First-principles data

1. Sn2Ge3Te5 (space group C2/m), +1.2% shear strain between [100] and [010]: MACE-MPA-0 (machine-learned potential) ΔE vs. the undeformed cell 0.668 meV atom⁻¹, tangential stress 0.611 GPa
2. Sr2TiVO6 (strontium titanium vanadium oxide) (space group P4/mmm), +1.6% biaxial strain in the (100) plane, other dimensions held: MACE-MPA-0 (machine-learned potential) ΔE vs. the undeformed cell 7.738 meV atom⁻¹, average in-plane stress (tensile positive) 6.145 GPa